DFT results

[HSEsol] MnNi5 in Cmmm: V/N = 11 Å3/atom